polar orthorhombic (Pca21) ZrO2 with Al on 6.25% of the cation sites, Ga on 6.25% of the cation sites and compensating vacancies on 3.12% of the O sites, stress-free, one quasi-random Zr28Al2Ga2O62 cell, lowest unconstrained path found for polarization reversal in 32 formula units by r2SCAN+rVV10 (remark: the polar phase is strongly distorted; the saddle is unconfirmed) → saddle-point volume per cation site 33.12 Å³, calculated VBM–CBM gap (at the transition state) 4.03 eV
polar o-ZrO2 with 9.38% of the cations replaced by Zn and 4.69% of the O sites left vacant as compensation, stress-free, one quasi-random Zr29Zn3O61 cell, lowest unconstrained path found for polarization reversal in 32 formula units by r2SCAN+rVV10 → saddle-point volume per cation site 33.95 Å³, calculated VBM–CBM gap (at the transition state) 3.73 eV
AlN in the NaCl (B1) structure containing 12.5% beryllium and 12.5% silicon on the metal sites, stress-free, one quasi-random Al36Be6Si6N48 cell by r2SCAN+rVV10 → V/N_cation 15.90 Å³
wurtzite Al0.75Sc0.25N with Be on 4.17% of the cation sites and O on 4.17% of the anion sites, stress-free, one quasi-random Al34Sc12Be2N46O2 cell, lowest unconstrained path found for polarization reversal in 48 formula units by r2SCAN+rVV10 → saddle-point volume per cation site 22.50 Å³, saddle-point c/a ratio 1.528, calculated VBM–CBM gap (at the transition state) 3.31 eV
Ge-doped polar orthorhombic ZrO2 (Pca2₁) with Ge on 6.25% of cation sites, clamped to the polar phase's (111) plane at +2% biaxial strain, in its own lowest orientation, one quasi-random Zr30Ge2O64 cell by r2SCAN+rVV10 (remark: the best-oriented polar phase is strongly distorted) → V/N_cation 34.47 Å³, average in-plane stress (positive = tensile, negative = compressive) 4.3 GPa
wurtzite AlN with 8.33% Ca and 4.17% Ta on the cation sublattice, stress-free, one quasi-random Al42Ca4Ta2N48 cell, lowest unconstrained path found for polarization reversal in 48 formula units by r2SCAN+rVV10 → saddle-point volume per cation site 22.31 Å³, saddle-point c/a ratio 1.587, calculated VBM–CBM gap (at the transition state) 2.46 eV
wurtzite Al0.75Sc0.25N with Zn on 18.8% of the cation sites and compensating vacancies on 6.25% of the N sites, stress-free, one quasi-random Al27Sc12Zn9N45 cell, lowest unconstrained path found for polarization reversal in 48 formula units by r2SCAN+rVV10 → saddle-point volume per cation site 23.43 Å³, saddle-point c/a ratio 1.517, calculated VBM–CBM gap (at the transition state) 1.33 eV
tetragonal (P42/nmc) phase of Hf0.5Zr0.5O2 doped with Be on 3.12% of cation sites, with 1.56% of the O sites vacant for charge compensation, clamped to the polar phase's (111) plane at -2% biaxial strain, in its own lowest orientation, one quasi-random Zr16Hf15BeO63 cell by r2SCAN+rVV10 (remark: the tetragonal cell is distorted, and is tetragonal only on average) → V/N_cation 33.35 Å³, average in-plane stress (positive = tensile, negative = compressive) -1.2 GPa
wurtzite-structure GaN with 16.7% of its cation sites occupied by Sc, (0001) film at -2% biaxial strain, one quasi-random Ga40Sc8N48 cell, lowest unconstrained path found for polarization reversal in 48 formula units by r2SCAN+rVV10 → saddle-point volume per cation site 23.45 Å³, saddle-point c/a ratio 1.699, calculated VBM–CBM gap (at the transition state) 2.56 eV
wurtzite-structure Al0.67Sc0.33N with 18.8% cation-site occupancy by titanium and 6.25% charge-compensating metal-site vacancies, stress-free, one quasi-random Al20Sc16Ti9N48 cell by r2SCAN+rVV10 → V/N_cation 22.75 Å³, ratio of the c to the a lattice parameter 1.301, mean u parameter 0.4656
Sc-substituted GaN in the zinc blende structure, with a Sc cation site fraction of 33.3%, stress-free, one quasi-random Ga32Sc16N48 cell by r2SCAN+rVV10 → V/N_cation 24.56 Å³
wurtzite-structure Al0.67Sc0.33N with 8.33% of its cation sites occupied by Lu, stress-free, one quasi-random Al28Sc16Lu4N48 cell, lowest unconstrained path found for polarization reversal in 48 formula units by r2SCAN+rVV10 → saddle-point volume per cation site 23.72 Å³, saddle-point c/a ratio 1.422, calculated VBM–CBM gap (at the transition state) 2.50 eV
wurtzite AlN with 8.33% Ca and 8.33% Ti on the cation sublattice, (0001) film at -1% biaxial strain, one quasi-random Al40Ca4Ti4N48 cell by r2SCAN+rVV10 → V/N_cation 21.71 Å³, ratio of the c to the a lattice parameter 1.607, mean u parameter 0.3821, average in-plane stress (positive = tensile, negative = compressive) -4.0 GPa
tetragonal (P42/nmc) Hf0.5Zr0.5O2 with Ga on 6.25% of the cation sites and compensating vacancies on 1.56% of the O sites, clamped to the polar phase's (111) plane at -3% biaxial strain, in its own lowest orientation, one quasi-random Hf15Zr15Ga2O63 cell by r2SCAN+rVV10 (remark: the tetragonal cell is distorted, and is tetragonal only on average) → V/N_cation 33.63 Å³, average in-plane stress (positive = tensile, negative = compressive) 0.0 GPa
Hf0.5Zr0.5O2, tetragonal, S.G. P42/nmc, cation sites 12.5% Sc and 12.5% Nb, stress-free, one quasi-random Hf12Zr12Sc4Nb4O64 cell by r2SCAN+rVV10 → V/N_cation 33.07 Å³
polar orthorhombic (Pca21) Hf0.5Zr0.5O2 with La on 3.12% of the cation sites and Ta on 3.12% of the cation sites, stress-free, one quasi-random Hf15Zr15LaTaO64 cell, lowest unconstrained path found for polarization reversal in 32 formula units by r2SCAN+rVV10 → saddle-point volume per cation site 33.82 Å³, calculated VBM–CBM gap (at the transition state) 4.41 eV